Within HSE06+SOC, Bi₂SrBaO₆ [P2₁] is found to have a undoped conductivity over relaxation time (600 K) of 0.00049 ×10¹⁸ per Ω m s and a undoped conductivity over relaxation time (900 K) of 0.023 ×10¹⁸ per Ω m s.
Within r²SCAN+U, NiFeO3 [R3] is found to have a mean on site force constant (Ni) of 198 N/m, a mean on site force constant (Fe) of 339 N/m and a mean on site force constant (O) of 196 N/m.